Calculated properties

Formula  Space group  System  Theory  Remark  Surface energy [J/m²]
TaPt$_{8}$  I4/mmm, tetragonal  (110)-oriented surface, 17.7-Å-thick slab  PET-MAD-S 1.6 (machine-learned potential)  -  1.85
CaY5Se6  C2/m  (010) surface, 18.1 Å film  BEEF-vdW  doubtful: it includes the strain energy of another functional's geometry  0.92
V$_{2}$AgO$_{6}$  P$\bar{1}$, triclinic  (110)-oriented surface, 9.9-Å-thick slab  PBEsol  -  0.39
Nb$_{5}$CrMn$_{4}$  P4/mmm, tetragonal  (101)-oriented surface, 11.9-Å-thick slab  r²SCAN+rVV10  -  2.69
AgF3  Pnma  (001) surface, 8.4 Å film  r2SCAN  doubtful: it includes the strain energy of another functional's geometry  0.41
Pd$_{8}$SbSe$_{2}$  C2/m, monoclinic  (100)-oriented surface, 13.9-Å-thick slab  PET-MAD-S 1.6 (machine-learned potential)  -  0.68
Ta2Ru  P4/mmm  (110) surface, 9.0 Å film  r2SCAN  -  2.59
In2GaNSb2  P3m1  (11-20) surface, 6.2 Å film  MACE-MPA-0 (machine-learned potential)  -  0.26